PBE gives PdMn (P4/mmm, #123) (lattice parameters set to NiMn values) a mean distance to the nearest neighbour of 2.529 Å and a mean distance from the Pd site to its 8 nearest neighbours of 2.529 Å.
PBE predicts that Hf₂NbTa₂C₅ (Imm2, #44) (+2.25% [100]/[001] shear strain) has a mean distance to the nearest neighbour of 2.231 Å, a shortest distance from C to its first shell of neighbours of 2.210 Å and a longest distance from C to its first shell of neighbours of 2.357 Å.
PBEsol predicts that B2 LiAu (+1.2% [001]/[110] shear strain) has a mean distance to the nearest neighbour of 2.632 Å, a shortest distance from Au to its first shell of neighbours of 2.632 Å and a longest distance from Au to its first shell of neighbours of 2.662 Å.
PBEsol gives MgSn₂O₅ (Cmcm, #63) (uniaxial strain ∥ [010]: +2%, transverse dimensions constant) a mean distance to the nearest neighbour of 2.036 Å, a shortest distance from O to its first shell of neighbours of 1.998 Å and a longest distance from O to its first shell of neighbours of 2.253 Å.
PBE gives HfSiO₄ (F4̄3m, #216) (lattice parameters set to GeSiO₄ values) a mean distance to the nearest neighbour of 1.590 Å.
PBE predicts that α-NaAlO₂ (+2.4% biaxial (0001) strain at constant perpendicular cell length) has a mean distance to the nearest neighbour of 2.089 Å, a shortest distance from O to its first shell of neighbours of 1.985 Å and a longest distance from O to its first shell of neighbours of 1.985 Å.
rev-vdW-DF2 predicts that H (I4/mmm) (-2.4% uniaxial strain along [001]) has a mean distance to the nearest neighbour of 0.751 Å and a mean transverse strain of 1.173 %.
rev-vdW-DF2 predicts that ordered SnS₁.₅Se₀.₅ (P3m1, #156) (lattice parameters set to Zr₂S₃Se values) has a mean distance to the nearest neighbour of 2.610 Å and a mean distance from the Sn site to its 6 nearest neighbours of 2.618 Å.